{"compound": "ferroelectric t-KNbO3(001) (P4mm) between (001)-oriented aluminum plates with no voltage across them", "system": "16 cation planes thick, ending in NbO2 below and KO above, fcc Al strained to fit the film, abrupt single-domain model, polarized away from the top interface, at the interface that the polarization points away from", "method": "r²SCAN+rVV10", "remark": "not checked against measurements; an electrode reconstructed", "d_int (last cation plane of the film to first plane of the electrode) [Å]": 2.60, "rumpling of the electrode's first atomic plane [Å]": 1.07, "Q_Bader/A of the electrode's nearer half [e/nm²]": 4.22, "average net Bader charge of the outermost O in the film [e]": -1.51, "greatest out-of-plane protrusion of the film's O atoms past its interfacial cation layer [Å]": 0.32}
{"compound": "shorted ferroelectric capacitor whose RuO2(110) electrodes meet the P4mm BaTiO3(001) film with their O planes", "system": "11 cation planes thick, ending in TiO2, rutile RuO2 strained to fit the film, abrupt single-domain model, at the interface that the polarization points away from", "method": "r²SCAN+rVV10", "remark": "not checked against measurements", "d_int (last cation plane of the film to first plane of the electrode) [Å]": 1.77, "rumpling of the electrode's first atomic plane [Å]": 0.05, "Q_Bader/A of the electrode's nearer half [e/nm²]": -0.13, "average net Bader charge of the outermost O in the film [e]": -1.12, "greatest out-of-plane protrusion of the film's O atoms past its interfacial cation layer [Å]": 1.00}
{"compound": "ferroelectric t-KNbO3(001) (P4mm) between (001)-oriented platinum plates with no voltage across them", "system": "17 cation planes thick, ending in KO, fcc Pt strained to fit the film, abrupt single-domain model, at the interface that the polarization points toward", "method": "r²SCAN+rVV10", "remark": "not checked against measurements", "d_int (last cation plane of the film to first plane of the electrode) [Å]": 2.57, "rumpling of the electrode's first atomic plane [Å]": 0.44, "Q_Bader/A of the electrode's nearer half [e/nm²]": 0.42, "average net Bader charge of the outermost O in the film [e]": -1.09, "greatest out-of-plane protrusion of the film's O atoms past its interfacial cation layer [Å]": 0.19}
{"compound": "a shorted capacitor of wurtzite Al0.67Sc0.33N (0001) between Pt(111) electrodes", "system": "8 cation planes thick, ordered alloy with zigzag chains of the rarer cation, fcc Pt strained to fit the film, abrupt single-domain model, with Mg in place of all the outermost cations at its top interface, polarized toward the top interface, polarity named as it started, at the interface that the polarization points away from", "method": "r²SCAN+rVV10", "remark": "not checked against measurements; the film didn't stay uniform, so its phase and any polarization are only the starting ones", "d_int (last cation plane of the film to first plane of the electrode) [Å]": 2.57, "rumpling of the electrode's first atomic plane [Å]": 0.41, "Q_Bader/A of the electrode's nearer half [e/nm²]": 0.50, "average net Bader charge of the outermost N in the film [e]": -1.84, "greatest out-of-plane protrusion of the film's N atoms past its interfacial cation layer [Å]": 0.49}
{"compound": "NiAl/ZrO2/NiAl capacitor (polar Pca2_1 (001) film, (110) electrodes, short-circuited)", "system": "8 cation planes thick, CsCl-type NiAl strained to fit the film, abrupt single-domain model, polarization counted from cubic fluorite, at the interface that the polarization points toward", "method": "r²SCAN+rVV10", "remark": "not checked against measurements; the electrode is strained by up to 7.8%; an electrode reconstructed; the film reconstructed here", "d_int (last cation plane of the film to first plane of the electrode) [Å]": 2.65, "rumpling of the electrode's first atomic plane [Å]": 1.79, "Q_Bader/A of the electrode's nearer half [e/nm²]": -0.99, "average net Bader charge of the outermost O in the film [e]": -1.47, "greatest out-of-plane protrusion of the film's O atoms past its interfacial cation layer [Å]": 1.61}
{"compound": "shorted FeCAP made of (001)-oriented Pca21 Hf0.5Zr0.5O2 and W(110) electrodes", "system": "8 cation planes thick, ordered alloy, bcc W strained to fit the film, abrupt single-domain model, polarization counted from cubic fluorite, with Al in place of all the outermost cations and 1/2 O removed for each outermost cation at its top interface, polarized toward the top interface, at the interface that the polarization points away from", "method": "r²SCAN+rVV10", "remark": "not checked against measurements", "d_int (last cation plane of the film to first plane of the electrode) [Å]": 2.79, "rumpling of the electrode's first atomic plane [Å]": 0.22, "Q_Bader/A of the electrode's nearer half [e/nm²]": 3.24, "average net Bader charge of the outermost O in the film [e]": -1.26, "greatest out-of-plane protrusion of the film's O atoms past its interfacial cation layer [Å]": 1.48}
{"compound": "a shorted capacitor of polar (Pca21) Hf0.5Zr0.5O2 (111) between Si-ended CoSi2(111) electrodes", "system": "6 cation planes thick, ordered alloy, fluorite-type CoSi2 strained to fit the film, abrupt single-domain model, polarization counted from cubic fluorite, at the interface that the polarization points away from", "method": "r²SCAN+rVV10", "remark": "not checked against measurements", "d_int (last cation plane of the film to first plane of the electrode) [Å]": 2.61, "rumpling of the electrode's first atomic plane [Å]": 0.41, "Q_Bader/A of the electrode's nearer half [e/nm²]": 2.80, "average net Bader charge of the outermost O in the film [e]": -1.40, "greatest out-of-plane protrusion of the film's O atoms past its interfacial cation layer [Å]": 1.17}
{"compound": "wurtzite GaN(0001) film sandwiched between two Pd(111) electrodes under short-circuit boundary conditions", "system": "8 cation planes thick, fcc Pd strained to fit the film, abrupt single-domain model, at the interface that the polarization points away from", "method": "r²SCAN+rVV10", "remark": "not checked against measurements", "d_int (last cation plane of the film to first plane of the electrode) [Å]": 2.62, "rumpling of the electrode's first atomic plane [Å]": 0.22, "Q_Bader/A of the electrode's nearer half [e/nm²]": 1.95, "average net Bader charge of the outermost N in the film [e]": -1.40, "greatest out-of-plane protrusion of the film's N atoms past its interfacial cation layer [Å]": 0.59}
{"compound": "wurtzite ZnO(0001) film sandwiched between two Pt(111) electrodes under short-circuit boundary conditions", "system": "8 cation planes thick, fcc Pt strained to fit the film, abrupt single-domain model, at the interface that the polarization points toward", "method": "r²SCAN+rVV10", "remark": "not checked against measurements", "d_int (last cation plane of the film to first plane of the electrode) [Å]": 2.33, "rumpling of the electrode's first atomic plane [Å]": 0.08, "Q_Bader/A of the electrode's nearer half [e/nm²]": -2.49, "average net Bader charge of the outermost O in the film [e]": -1.23, "greatest out-of-plane protrusion of the film's O atoms past its interfacial cation layer [Å]": -0.71}
{"compound": "shorted FeCAP made of (001)-oriented Pca21 Hf0.5Zr0.5O2 and Mo(110) electrodes", "system": "8 cation planes thick, ordered alloy, bcc Mo strained to fit the film, abrupt single-domain model, polarization counted from cubic fluorite, with 1/6 O removed for each outermost cation at its top interface, polarized toward the top interface, at the interface that the polarization points toward", "method": "r²SCAN+rVV10", "remark": "not checked against measurements; the film reconstructed here", "d_int (last cation plane of the film to first plane of the electrode) [Å]": 2.52, "rumpling of the electrode's first atomic plane [Å]": 0.32, "Q_Bader/A of the electrode's nearer half [e/nm²]": -0.78, "average net Bader charge of the outermost O in the film [e]": -1.27, "greatest out-of-plane protrusion of the film's O atoms past its interfacial cation layer [Å]": 0.81}
{"compound": "shorted FeCAP made of (001)-oriented Pca21 ZrO2 and Al(111) electrodes", "system": "8 cation planes thick, fcc Al strained to fit the film, abrupt single-domain model, polarization counted from cubic fluorite, at the interface that the polarization points toward", "method": "r²SCAN+rVV10", "remark": "not checked against measurements; the electrode is strained by up to 6.5%", "d_int (last cation plane of the film to first plane of the electrode) [Å]": 2.43, "rumpling of the electrode's first atomic plane [Å]": 0.25, "Q_Bader/A of the electrode's nearer half [e/nm²]": 1.52, "average net Bader charge of the outermost O in the film [e]": -1.48, "greatest out-of-plane protrusion of the film's O atoms past its interfacial cation layer [Å]": 0.46}
{"compound": "a shorted capacitor of polar (Pca21) Hf0.5Zr0.5O2 (111) between Ag(111) electrodes", "system": "6 cation planes thick, ordered alloy, fcc Ag strained to fit the film, abrupt single-domain model, polarization counted from cubic fluorite, at the interface that the polarization points away from", "method": "r²SCAN+rVV10", "remark": "not checked against measurements; the electrode is strained by up to 6.6%; an electrode reconstructed", "d_int (last cation plane of the film to first plane of the electrode) [Å]": 3.49, "rumpling of the electrode's first atomic plane [Å]": 1.56, "Q_Bader/A of the electrode's nearer half [e/nm²]": 0.90, "average net Bader charge of the outermost O in the film [e]": -1.29, "greatest out-of-plane protrusion of the film's O atoms past its interfacial cation layer [Å]": 1.16}